When the reaction Al(OH)3* → Al vacancy + Al(OH)3(g) at a top Al atom (originally bonded to 5 F) on α-AlF3(01-12) (CN = 5 site) (periodic surface cell, 1.92 nm² in area) is calculated with r2SCAN+rVV10 (remark: not checked against measurements), the energy change on desorption of the etch product is 6.38 eV. We ran ωB97M-V//r2SCAN+rVV10 on the reaction Hf(OCH3)2* + 2 F* → Hf vacancy + HfF2(OCH3)2(g) at a top Hf atom (originally bonded to 6 F; already out on the surface, 6.3 Å from its lattice site) on fluorinated m-HfO2(-111) with 18.3 F/nm² (on a reconstructed surface, cell area 1.31 nm²) (remark: not checked against measurements; includes a rearrangement of the surface; the surface has many rebuilt forms, and lower ones may exist; the surface is metastable, as it has a lower form) and found that its energy change on desorption of the etch product is 3.15 eV.